[r2SCAN] AuInS2 in P63/mmc, at 600 K: lattice heat conductivity = 3.7 W m-1 K-1, κL (isotopically pure) = 3.7 W m-1 K-1, κph with boundary scattering for 100 nm grains = 2.6 W m-1 K-1, lattice component of thermal diffusivity = 2.2 mm²/s, CV per unit volume = 1.70 MJ/(m³ K), Cv-weighted anharmonic phonon linewidth as % of frequency = 3.9
[r2SCAN] Sr2(O2)F2 in C2/m, evaluated at temperature T = 300 K: lattice heat conductivity = 5.3 W m-1 K-1, κL (isotopically pure) = 5.3 W m-1 K-1, κph with boundary scattering for 100 nm grains = 3.9 W m-1 K-1, lattice component of thermal diffusivity = 2.3 mm²/s, CV per unit volume = 2.33 MJ/(m³ K), Cv-weighted anharmonic phonon linewidth as % of frequency = 3.0
[r2SCAN] Sc4N2S3 in C2/m, evaluated at temperature T = 300 K: a-axis lattice thermal conductivity = 7.6 W m-1 K-1, κ_lat (b axis) = 13 W m-1 K-1, κ_lat (c axis) = 7.8 W m-1 K-1
[r2SCAN+rVV10] BaCuScTe2Se in Cmcm, at 600 K: a-axis lattice thermal conductivity = 1.6 W m-1 K-1, κ_lat (b axis) = 0.91 W m-1 K-1, κ_lat (c axis) = 1.3 W m-1 K-1